DFT results

Task: estimate the r2SCAN result for an In atom (bonded to 6 O at 2.09 to 2.27 Å) in amorphous InGaZnO4 (defect-free, quenched sample 4) (remark: such values missed their lab check, which had only other elements; a learned potential made the glass).
Answer: indium-115 quadrupolar coupling C_Q -125 MHz and asymmetry parameter η of the electric field gradient tensor 0.78

Task: estimate the r2SCAN result for an In atom (with a share of the trapped electrons; neighbours O at 2.07, 2.13, 2.17 and 2.34 Å; nearest metal Ga at 2.88 Å; 1.51 Å from the defect) at an O vacancy (charge 0; the missing O was bonded to 2 In and 1 Ga; nearest metals In at 1.5 Å, In at 1.8 Å, Ga at 1.9 Å, Ga at 3.5 Å and In at 3.6 Å) in amorphous indium-gallium oxide (2:1 In:Ga) (remark: such values missed their lab check, which had only other elements; a learned potential made the glass; the sign means little, as η is near 1).
Answer: indium-115 quadrupolar coupling C_Q -203 MHz and asymmetry parameter η of the electric field gradient tensor 0.80

Task: estimate the r2SCAN result for an In atom (bonded to 5 O; 3.06 Å from the defect) at interstitial H (charge +1; as a hydroxyl; nearest metals Ga at 2.3 Å, In at 2.5 Å, Ga at 2.7 Å, Ga at 2.8 Å and In at 3.1 Å) in amorphous In-Ga oxide (In:Ga = 1:2) (remark: such values missed their lab check, which had only other elements; a learned potential made the glass).
Answer: indium-115 quadrupolar coupling C_Q 299 MHz and asymmetry parameter η of the electric field gradient tensor 0.52

Q: What does HSE06 on r²SCAN geometries give for an In atom (bonded to 6 O; 3.14 Å from the defect) at interstitial H (charge -1; as a hydroxyl; nearest metals In at 2.4 Å, In at 2.5 Å, Ga at 2.9 Å, Ga at 2.9 Å and In at 3.1 Å) in amorphous In-Ga-Zn oxide (In:Ga:Zn = 4:2:3) (remark: such values missed their lab check, which had only other elements; a learned potential made the glass; it may ionize in a larger cell; metals trap two of the electrons, and in HSE06 such forms are almost never as stable as charge +1; includes a lasting rearrangement of the glass)?
A: The indium-115 quadrupolar coupling C_Q is -52 MHz.

Q: What does r2SCAN give for an In atom (bonded to 6 O; 3.55 Å from the defect) at interstitial H (charge -1; as H on metal; nearest metals In at 1.7 Å, In at 2.1 Å, In at 3.1 Å, In at 3.5 Å and Ga at 4.0 Å) in a-InGaZnO (In:Ga:Zn = 3:1:1) (remark: such values missed their lab check, which had only other elements; a learned potential made the glass; usually not the lowest form at this charge; includes a lasting rearrangement of the glass; the sign means little, as η is near 1)?
A: The indium-115 quadrupolar coupling C_Q is -173 MHz and the asymmetry parameter η of the electric field gradient tensor is 0.99.